HISS gives V_O+H near the interface of Al₂O₃ and Ga-terminated GaAs(001) (0.1 Å into the amorphous Al2O3 from interface 1, the upper cation-terminated (001) face of GaAs against Al2O3) (remark: one site in one model; the same calculation in HSE06 missed its lab check) a thermodynamic charge-state transition energy (+1/-1) from the valence band top of GaAs of 1.26 eV.